First-principles data

Crystal & Space group & Functional & Remark & Heat of formation [eV per atom] \\
\hline
Ti$_6$TlInN$_2$ & P4/mmm, No. 123 & GGA-PBEsol & - & -1.0 \\
BaSrLaRuO$_6$ & F$\bar{4}$3m, No. 216 & MACE-MPA-0 (machine-learned potential) & not the ground state & -2.5 \\
Ru$_6$Ag$_6$CuNi$_3$ & Fmm2, No. 42 & r2SCAN+rVV10 & - & 0.4 \\
HfTe & P$\bar{6}$m2, No. 187 & GGA-PBEsol & - & -0.7 \\